First-principles data

## GdMnO3 [Pnma]
r²SCAN+U results
largest atomic moment: 6.85 μB
magnetisation: 0.60 T
lead of parallel spins over the best other order: -11 meV per magnetic atom

## CoGaNbO6 [P2/c]
r²SCAN+U results
density: 5.49 g/cm³
energy above competing phases: 88 meV/atom

## La2CuNiO5 [C2/m]
r²SCAN+U results
calculated band gap: 1.21 eV

## cubic Mn22CoB6 [Fm-3m]
r²SCAN results
formation energy: -0.16 eV per atom